Simulation summary

magnesium mercury sulfide MgHg₂S₃ in Cc
functional: r2SCAN
orientationally averaged effective hole mass (harmonic average): 0.384 m_e
median optical excitation energy: 5.031 eV